Simulation summary

thermal ALD of HfSi on Si-terminated HfSi(210) (axes b < c < a) from Hf(CH3O)(MeCp)2(CH3), then Si2Cl6, then H2, doses: 10 Pa for 2 s then 100 Pa for 10 s then 100 Pa for 10 s, with 5 s purges / a mean-field microkinetic model on r²SCAN+rVV10//rev-vdW-DF2 (worse than guessing on published processes) (remark: this model missed its lab check; the model has no sink for the precursor's carbon, so any that stays limits growth; some by-products' volatility is assumed; no growth of HfSi, with solid HfO2 favoured; that may be false, as this functional puts deposition too far uphill) / net Hf GPC at 400 °C: 0.00 atoms/nm² / net Si GPC at 400 °C: 0.00 atoms/nm²